First-principles data

Formula; Symmetry; Case; Functional; Remark; Magnetic moment per atom [Bohr magnetons per atom]; observed
TiMnPdCd; Pmmm; +1.5% biaxial strain in the (010) plane; r2SCAN; doubtful; 0.37; -
rhombohedral BiFeO3; -; +5.4% shear strain between [1-100] and [11-20]; r²SCAN+rVV10; -; 0.00; BiFeO3 (perovskite): saturation moment per atom 0.01 μB (in a saturating field, 5 K, weak ferromagnetism of canted antiferromagnet, epitaxial film, SQUID magnetometry)